Computed values

When Ag₂MgSnSe₄ in I-4 is calculated with r2SCAN, the r2SCAN Eg w/o SOC is 0.77 eV.
When Li₃PaSe₄ in P2/c is calculated with r2SCAN, the r2SCAN Eg w/o SOC is 1.57 eV.
We ran r2SCAN on SbICl4 in P1 and found that its r2SCAN Eg w/o SOC is 1.05 eV.
We ran r2SCAN on Cs₄PbO₄ in P2₁/c and found that its r2SCAN Eg w/o SOC is 2.33 eV.
We ran r2SCAN on ZnAs2F8 in C2/c and found that its r2SCAN Eg w/o SOC is 5.37 eV.
When In2Si2O7 in Fd-3m is calculated with r2SCAN, the r2SCAN Eg w/o SOC is 2.67 eV.
When BaMgCdAs2 in P3m1 is calculated with r2SCAN, the r2SCAN Eg w/o SOC is 1.07 eV.
As measured, AlPO4 (phase not stated) has an optical gap of 8.1 eV. We ran r2SCAN on AlPO₄ in P2₁ and found that its r2SCAN Eg w/o SOC is 6.28 eV.